Ni2B in Fm-3m, (311) surface, 8.7 Å film by PET-OMat-S (machine-learned potential) -> E_surf 2.47 J/m²
Cs2BiF6 in P-3m1, (10-10) surface, 16.8 Å film by HSE06 -> calculated VBM–CBM gap 0.00 eV